## fcc iridium (111) surface with 7.8 nitrogen atoms per square nanometer, deposited at random sites and annealed, mean over 2 configurations, 102 Å² surface unit cell
LAK + Boltzmann transport results
remark: the same calculation in r2SCAN missed its lab check
1 − p, with p the Fuchs specularity parameter (0 for specular reflection): 0.842
thickness-normalised excess resistivity Δρ·d for one surface of a thick film: 4.98 μΩ cm nm